Computed values

PBEsol on HSE06 geometries gives the magnesium-zinc pair (Mg_In–Zn_In) in bixbyite In2O3 (charge -1, spin 1/2, on the In site with 6 O at a mean 2.18 Å and the In site with 6 O at a mean 2.19 Å, about C1 symmetry, nucleus: In with 6 O at 2.14 to 2.26 Å, 2.26 Å from the atom with the most spin) (remark: this charge is never the stable one) a CQ(¹¹⁵In) of 139 MHz and a Voronoi spin population of the atom of -0.005 electrons.